hydrogen-passivated (2×1) reconstruction of the silicon (001) surface, outside the reaction site, reaction SiH2Cl2(g) → SiH2Cl* + Cl* (dissociative adsorption) at neighbouring atoms of two dimers in one row (bare Ge and bare Ge), 2.36 nm² cell
functional: r²SCAN+rVV10
formed Si-Ge bond length in the final state (FS): 2.38 Å
formed Cl-Ge bond length in the final state (FS): 2.19 Å